monoclinic FeAsO4 (space group P21/c) by HSE06, on the structure from r2SCAN+rVV10, of the electrons alone, at long wavelengths -> refractive index 1.933, n_max − n_min 0.043
tetragonal AgN2Ta (space group I-42d) by r2SCAN, of the electrons alone, at long wavelengths -> refractive index 2.753, n_max − n_min 0.089
Sm2Ti2O7 (space group Fd-3m) by r2SCAN, of the electrons alone, at long wavelengths -> refractive index 2.344, n_max − n_min 0.000
YBiO3 (space group R3c) by HSE06, of the electrons alone, at long wavelengths -> refractive index 2.069, n_max − n_min 0.025
trigonal Bi2Ge2Te5 by r2SCAN, of the electrons alone, at long wavelengths -> refractive index 5.892, n_max − n_min 1.151
Al5C3N (space group P63/mmc) by r2SCAN, of the electrons alone, at long wavelengths -> refractive index 2.553, n_max − n_min 0.136
Ba5P4 (space group Pnma) by r2SCAN, of the electrons alone, at long wavelengths -> refractive index 2.888, n_max − n_min 0.046
hexagonal AsBa3P2 (space group P-62m) by r2SCAN, of the electrons alone, at long wavelengths -> refractive index 2.672, n_max − n_min 0.391
tetragonal FGaO (space group P41212) by HSE06, of the electrons alone, at long wavelengths -> refractive index 1.660, n_max − n_min 0.061